DFT results

Ga₂O₃ in the amorphous phase, Ga atom (bonded to 4 O at 1.84 to 1.90 Å) (the higher in coupling of 2 such), pristine, quenched model 7
functional: LAK on r²SCAN geometries
remark: such values missed their lab check; a learned potential made the glass
⁷¹Ga quadrupolar coupling constant C_Q: 13.6 MHz

indium gallium oxide (amorphous, 1 In per 5 Ga), Ga atom (bonded to 4 O; 3.67 Å from the defect) at an O vacancy holding two H (charge +2; as one H on metal and a hydroxyl; the missing O was bonded to 1 In and 2 Ga; nearest metals Ga at 1.8 Å, Ga at 1.9 Å, In at 2.5 Å, Ga at 3.2 Å and Ga at 3.6 Å)
functional: HSE06 on r²SCAN geometries
remark: such values missed their lab check; a learned potential made the glass; the sign means little, as η is near 1
⁷¹Ga quadrupolar coupling constant C_Q: -11.7 MHz